When the reaction Ge-O-H* + Zr(NMe2)4 → Ge-O-Zr(NMe2)3* + HNMe2 (next cycle's ligand exchange; following O-H* + GeCl4 → O-GeCl3* + HCl and then O-GeCl3* + H2O → O-GeCl2(OH)* + HCl and then O-GeCl2(OH)* + H2O → O-GeCl(OH)2* + HCl and then O-GeCl(OH)2* + H2O → O-Ge(OH)3* + HCl; the grafted Ge is bonded to one O of the surface) on α-cristobalite SiO2(101) with 4.9 single silanols per nm² (1.63 nm² cell) is calculated with HSE06-D3(BJ)//r2SCAN+rVV10 with a ωB97M-V cluster correction (remark: r2SCAN+rVV10 missed its lab check on barriers; no saddle was found; the barrier from the intact adsorbed state is unknown), the overall barrier Eb (biggest climb from any state to a downstream state, up to and including desorption) is 0.68 eV.